Sc6BiP2Te3 [C2/m, No. 12] was studied in r2SCAN, where its total DOS at the Fermi energy calculated with SOC equals 0.34 per eV per atom.